[r²SCAN] Ti₈C₂N₃ [#12]: current spin polarisation (positive for majority spin) = 0.00 %, lowest plasma frequency ωp along any direction = 2.35 eV, plasma frequency maximized over polarization directions = 3.32 eV, resistivity scaling figure of merit ρ0 × λ = 17.0 10⁻¹⁶ Ω m², ρ0λ along the optimal transport axis = 13.6 10⁻¹⁶ Ω m², ρ0λ along the worst transport axis = 22.7 10⁻¹⁶ Ω m²
[r²SCAN+rVV10] HfSn₂ [#191]: current spin polarisation (positive for majority spin) = 0.00 %, √⟨v_F²⟩ = 8.35 10⁵ m/s, lowest plasma frequency ωp along any direction = 6.22 eV, resistivity scaling figure of merit ρ0 × λ = 10.3 10⁻¹⁶ Ω m², ρ0λ along the optimal transport axis = 8.3 10⁻¹⁶ Ω m², ρ0λ along the worst transport axis = 11.7 10⁻¹⁶ Ω m²
[r²SCAN] Ti₃V [#63]: current spin polarisation (positive for majority spin) = 0.00 %, lowest plasma frequency ωp along any direction = 2.68 eV, plasma frequency maximized over polarization directions = 3.64 eV, resistivity scaling figure of merit ρ0 × λ = 14.7 10⁻¹⁶ Ω m², ρ0λ along the optimal transport axis = 10.4 10⁻¹⁶ Ω m², ρ0λ along the worst transport axis = 19.9 10⁻¹⁶ Ω m²
[r²SCAN] Ti₄N₃ [#166]: current spin polarisation (positive for majority spin) = 0.00 %, lowest plasma frequency ωp along any direction = 3.29 eV, plasma frequency maximized over polarization directions = 3.96 eV, resistivity scaling figure of merit ρ0 × λ = 13.7 10⁻¹⁶ Ω m², ρ0λ along the optimal transport axis = 11.3 10⁻¹⁶ Ω m², ρ0λ along the worst transport axis = 15.2 10⁻¹⁶ Ω m²